Computed values

formula	space group	system	method	remark	result
Mg5IrAu intermetallic	P4/mmm, tetragonal	-	r²SCAN	-	iridium electric field gradient (Vzz) -2.22 ×10²¹ V/m²; η of the EFG at Ir 0.00; Ir quadrupolar coupling magnitude 43.9 MHz; highest NQR transition frequency for Ir 21.9 MHz; gold electric field gradient (Vzz) 20.3 ×10²¹ V/m²; η of the EFG at Au 0.00
Ca3IrAg	Fmmm	193Ir Mössbauer spectrum	r²SCAN	-	QS(Ir) -4.73 mm/s; iridium electric field gradient (Vzz) -29.2 ×10²¹ V/m²; η of the EFG at Ir 0.54
silver zinc gallium selenide (AgZn2GaSe4)	Pm, monoclinic	-	r²SCAN	-	√⟨u²⟩ per Cartesian component for Ag at 298 K 0.189 Å; √⟨u²⟩ per Cartesian component for Zn at 298 K 0.129 Å; √⟨u²⟩ per Cartesian component for Ga at 298 K 0.110 Å; √⟨u²⟩ per Cartesian component for Se at 298 K 0.119 Å
Ca2BiVO6	Cmc21	N on O's site, site 4a at 0 0.05 0.32	r2SCAN with HSE06 band edges	-	(0/-) charge transition level above the VBM 0.86 eV; (0/-) charge transition level below the CBM 3.34 eV
a-Al0.7Mg0.3O1.35 deposited on GaN	-	-	r²SCAN	a learned potential made the glass	dielectric layer mass density 2.900 g cm⁻³; high-frequency dielectric constant of the insulator 2.679
potassium neptunium tin bromide (K2NpSnBr8)	P2/m, monoclinic	-	r2SCAN+rVV10	-	magnetisation μ0M 0.079 T
radium ytterbium niobium oxide (Ra2YbNbO6)	Fm-3m, cubic	-	HSE	-	theoretical E_gap 4.52 eV
AgAu4Ga2 intermetallic	C2/m, monoclinic	recoil-free γ-ray resonance absorption by gold-197	r²SCAN	-	QS(Au) -1.50 mm/s; gold electric field gradient (Vzz) -13.8 ×10²¹ V/m²; η of the EFG at Au 0.38